First-principles data

- Si (001) (2×1 phase, H-capped elsewhere), band of the Ge-H stretch of GeH bonded to Cl and two Si (one mode per cell) at the reacting site before the step Cl* + H* → HCl(g) (with one atom from each of two neighbouring top atoms that aren't dimerised (GeH-Cl and GeH-H); each site atom also has an outer H), A_cell = 2.4 nm²: PBEsol harmonic frequency ω 1957 cm⁻¹
- amorphous SiO2 surface carrying 4.1 × 10¹⁴ OH/cm², band of the Si-H stretch of SiH3 bonded to O (the lower in wavenumber of 2 such; one mode per cell) at the reacting site after the step O-H* + SiH3(NiPr2) → O-SiH3* + HNiPr2, A_cell = 1.5 nm²: rev-vdW-DF2 (remark: such values missed their lab check in r2SCAN+rVV10; one small patch, and a learned potential made the glass; the product may have lower forms) harmonic frequency ω 2093 cm⁻¹